First-principles data

Ge1 N4 Si2 (space group Pm, No. 6), -3.6% biaxial strain in the (100) plane, other dimensions held
functional: LDA
mean distance to the nearest neighbour: 1.704 Å
shortest distance from Si to its first shell of neighbours: 1.683 Å
longest distance from Si to its first shell of neighbours: 1.721 Å